formula	symmetry	system	functional	remark	result
bare (0001)-oriented ruthenium surface	-	C atom (in C6H5S; bonded to H and 2 C, and to Ru of the surface; C-C 1.43 to 1.44 Å, C-surface Ru 2.55 Å; one of 2 alike) of reacted PhSH (split into C6H5S (on Ru) and H (on Ru)), coverage 0.99 per nm²	r2SCAN ΔSCF on r2SCAN+rVV10 geometries	not checked against measurements; other products may be lower	core-level C 1s binding-energy shift (relative to C bonded to H and 2 C in gaseous PhSH, a weighted mean over 3 such atoms, after adding the adsorbate-free surface's work function) -0.63 eV; initial-state part of the C 1s shift (relative to C bonded to H and 2 C in gaseous PhSH, a weighted mean over 3 such atoms, after adding the adsorbate-free surface's work function) 2.22 eV; final-state (screening) part of the C 1s shift (relative to C bonded to H and 2 C in gaseous PhSH, a weighted mean over 3 such atoms, after adding the adsorbate-free surface's work function) -2.85 eV
α-cristobalite SiO2(101) surface with 4.9 F atoms per nm²	-	C atom (in C2H6N; bonded to 3 H and N; one of 2 alike) of reacted ZrCp(NMe2)3 (split into C9H17FN2Zr (with F from the slab, with no bond to the surface) and C2H6N (on Si)), coverage 0.61 per nm²	HSE06 ΔSCF on r2SCAN+rVV10 geometries	not checked against measurements; other products may be lower	C 1s binding energy shift with respect to C bound to 3 H and one N in gas-phase CpZr(NMe2)3 0.46 eV
m-zirconium dioxide	-	C_O–C_O center, charge 0, on the O site with 4 Zr at 2.15 to 2.27 Å and the O site with 3 Zr at 2.05 to 2.16 Å, atom: C with 1 C at 1.37 Å and 4 Zr at 2.16 to 2.52 Å, part of the defect	r2SCAN ΔSCF	such values missed their lab check; less sure, as charge may have moved towards the hole	C 1s core-level binding energy shift relative to interstitial C in charge state +4 -9.33 eV; C 1s XPS shift due to final-state effects (referenced to interstitial carbon in the +4 charge state) -1.30 eV
clean (1-102)-oriented α-Al2O3 surface	-	C atom (bonded to H, N and C; one of 2 alike) of intact adsorbed pyridine, coverage 0.82 per nm²	HSE06 ΔSCF on r2SCAN+rVV10 geometries	not checked against measurements; less sure, as electrons probably drifted into a level that the hole pulls down	C 1s CLBE shift referenced to the C bonded to H, N and C in the free pyridine molecule 0.31 eV
bare wurtzite ZnO(10-10)	-	C atom (in C9H21O3Ti; bonded to H, O and 2 C; C-O 1.42 Å, C-C 1.52 Å) of the adsorbed product of the step Ti(OiPr)4 → Ti(OiPr)3* + OiPr*, coverage 0.75 per nm²	r2SCAN ΔSCF on r2SCAN+rVV10 geometries	not checked against measurements; the product may have lower forms	core-level C 1s binding-energy shift (relative to C bonded to H, O and 2 C in gaseous Ti(OiPr)4) 0.66 eV; initial-state part of the C 1s shift (relative to C bonded to H, O and 2 C in gaseous Ti(OiPr)4) 1.67 eV; final-state (screening) part of the C 1s shift (relative to C bonded to H, O and 2 C in gaseous Ti(OiPr)4) -1.01 eV
bare RuAl(110)	-	C atom (bonded to H and 2 C, and to Ru of the surface; one of 4 alike) of intact adsorbed aniline, coverage 1.00 per nm²	PBEsol ΔSCF on r2SCAN+rVV10 geometries	not checked against measurements	core-level C 1s binding-energy shift (relative to C bonded to H and 2 C in gaseous aniline, a mean over 4 such atoms, after adding the adsorbate-free surface's work function) -0.83 eV
fluorine-passivated anatase TiO2(101), 5.2 terminal + 5.2 bridging F per nm²	-	C atom (bonded to 3 H and C; one of 2 alike) of intact adsorbed iPrOH, coverage 0.86 per nm²	PBEsol ΔSCF on r2SCAN+rVV10 geometries	not checked against measurements	C 1s BE shift relative to C bonded to 3 H and C in isolated gas-phase IPA, 2-atom average 0.27 eV
clean TiN(100)	-	C atom (bonded to H, 2 C and Co) of intact adsorbed CoCp(CO)2, coverage 0.86 per nm²	RPBE ΔSCF on r2SCAN+rVV10 geometries	not checked against measurements; partly dissociated, with a bond stretched by over 18%	core-level C 1s binding-energy shift (relative to C bonded to H, 2 C and Co in gaseous CoCp(CO)2, after adding the adsorbate-free surface's work function) -3.73 eV
bare W(110)	-	C atom (bonded to 2 F and C, and to W of the surface; one of 2 alike) of intact adsorbed hexafluorobutadiene, coverage 0.88 per nm²	r2SCAN ΔSCF on r2SCAN+rVV10 geometries	not checked against measurements; at best metastable, as a reacted form is lower	C 1s CLS (reference: C bonded to 2 F and C in C4F6 gas, adsorbate-free surface WF added) -3.75 eV; initial-state term of ΔEB(C 1s) relative to C bonded to 2 F and C in gaseous C4F6 (adsorbate-free work function φ added to the surface EB) -0.86 eV; core-hole relaxation part of the work-function-corrected ΔEB(C 1s) w.r.t. C attached to 2 F and C in gas-phase C4F6 (adsorbate-free surface's φ added) -2.89 eV
hydroxylated monoclinic HfO2(-111), with 2.3 terminal OH, 2.3 bridging OH and 2.3 H2O per nm²	-	C atom (in C5HF6O2; bonded to O and 2 C; one of 2 alike) of reacted hexafluoroacetylacetone (enol) (split into C5HF6O2 (on Hf) and H (on O)), coverage 0.76 per nm²	r2SCAN ΔSCF on r2SCAN+rVV10 geometries	not checked against measurements; other products may be lower; less sure, as electrons probably drifted into a level that the hole pulls down	core-level C 1s binding-energy shift (relative to C bonded to O and 2 C in gaseous Hhfac, a mean over 2 such atoms) -1.95 eV; final-state (screening) part of the C 1s shift (relative to C bonded to O and 2 C in gaseous Hhfac, a mean over 2 such atoms) -1.30 eV
Si0.5Ge0.5(100)-(2×1):Cl with one Cl per dimer atom	-	C atom (in C2H5; bonded to 2 H and C, and to Si of the surface) of reacted AlEt3 (split into C4H10AlCl (with Cl from the slab, with no bond to the surface) and C2H5 (on Si)), coverage 0.82 per nm²	r2SCAN ΔSCF on r2SCAN+rVV10 geometries	not checked against measurements; one random arrangement of the alloy; other products may be lower	C 1s binding energy shift relative to C bonded to 2 H, C and Al in gas-phase triethylaluminum -0.07 eV; initial-state contribution to the C 1s core-level shift relative to C bonded to 2 H, C and Al in gaseous AlEt3 1.83 eV; final-state (screening) contribution to the C 1s core-level shift relative to C bonded to 2 H, C and Al in gaseous AlEt3 -1.90 eV
bare Ge(100) p(2×2) surface with tilted dimers	-	C atom (bonded to 3 F and C) of intact adsorbed CF3COOH, coverage 0.78 per nm²	PBEsol ΔSCF on r2SCAN+rVV10 geometries	not checked against measurements; less sure, as electrons probably drifted into a level that the hole pulls down	chemical shift ΔEb of the carbon 1s binding energy relative to carbon bonded to 3 fluorine atoms and to carbon in CF3COOH vapour -2.91 eV
clean InP(110)	-	C atom (bonded to H and 2 C) of intact adsorbed hexafluoroacetylacetone (enol), coverage 0.68 per nm²	HSE06 ΔSCF on r2SCAN+rVV10 geometries	not checked against measurements	C 1s core-level shift (CLS) referenced to C bonded to H and 2 C atoms in gas-phase hexafluoroacetylacetone (Hhfac) -2.76 eV
bare θ-TaN(0001), ending in Ta	-	C atom (in C4H12NSi; bonded to 3 H and N; C-N 1.46 Å) of reacted SiMe2(NMe2)2 (split into C4H12NSi (on Ta) and C2H6N (on Ta)), coverage 1.12 per nm²	RPBE ΔSCF on r2SCAN+rVV10 geometries	not checked against measurements; the surface is metastable, as it has a lower form; other products may be lower	work-function-corrected C 1s BE shift (adsorbate-free surface Φ added) relative to C bonded to 3 H and N in gas-phase Me2Si(NMe2)2 -0.35 eV
clean CoSi2(111) with the surface stacking sequence Si/Co/Si	-	C atom (bonded to 3 H and N; C-N 1.45 Å; one of 2 alike) of intact adsorbed Ta(NMe2)5, coverage 0.91 per nm²	r2SCAN ΔSCF on r2SCAN+rVV10 geometries	not checked against measurements; at best metastable, as a reacted form is lower; the hole is probably overscreened in this small cell; a charge-transfer final state, so the main line may lie higher	C 1s XPS chemical shift vs. C bonded to 3 H and N in gas-phase Ta[N(CH3)2]5 (adsorbate-free surface work function added) 1.51 eV
cubic carbon	Fd-3m	Pt_C, charge 0, atom: C with 3 C at 1.43 to 1.53 Å and 1 Pt at 1.84 Å, 1.8 Å from the defect	r2SCAN ΔSCF	such values missed their lab check; the ground state's spin is unsure; one k-point can split like atoms by about 0.3 eV	C 1s core-electron binding energy shift (ΔCEBE) relative to the pristine lattice -2.02 eV; initial-state contribution to the C 1s core-level shift relative to the perfect crystal -1.47 eV; screening contribution to the C 1s binding-energy shift with respect to the pristine crystal -0.55 eV